Calculated properties

Within r2SCAN meta-GGA, trigonal PdAu2AgIn in P3m1, No. 156 is found to have a density of states within about 0.2 eV of the Fermi energy of 0.331 states/eV per atom. Within DFT-LDA, hexagonal MnGa2Sn6 in P-62m, No. 189 (remark: not the ground state) is found to have a density of states within about 0.2 eV of the Fermi energy of 0.621 states/eV per atom and a max. atomic spin moment ms of 2.603 μ_B.